Simulation summary

ordered MgVI<sub>1.5</sub>Br<sub>2.5</sub> [#8] by LDA (remark: not the ground state; doubtful: it includes the strain energy of another functional's geometry) -> energy of mixing from MgVI4 and MgVBr4 in the P2/m structure 8.775 meV/atom